[DD-r2SCAN] ZnO (zinc monoxide), Li at the Zn position adjacent to an O-site vacancy (Li_{Zn}–V_{O}), ground-state structure at each charge state q (remark: not checked against measurements): lowest principal value of the elastic dipole (positive if it expands the crystal) (charge +1, Fermi level at the valence band top) = 6.0 eV, middle principal value of the elastic dipole (positive if it expands the crystal) (charge +1, Fermi level at the valence band top) = 8.1 eV, highest principal value of the elastic dipole (positive if it expands the crystal) (charge +1, Fermi level at the valence band top) = 9.1 eV
[r²SCAN] amorphous InGaZnO_x (In/Ga/Zn molar ratio 2/1/1), O atom (neighbours Ga at 1.83 Å (which has 4 O), Zn at 1.92 Å (4 O), Zn at 1.98 Å (3 O); 2.83 Å from the defect) at interstitial H (charge -1; as H on metal; nearest metals Zn at 1.6 Å, In at 2.0 Å, In at 2.4 Å, Zn at 2.8 Å and Ga at 3.7 Å) (remark: not checked against measurements; a learned potential made the glass; usually not the lowest form at this charge; includes a lasting rearrangement of the glass; without the cell's charged background, about 0.2 eV higher per unit of positive charge; with the core hole its sign may differ): initial-state O 1s binding-energy shift (relative to its element's mean in the defect-free film) = -0.54 eV, initial-state O 1s binding-energy shift (relative to the same atom without the defect) = -0.58 eV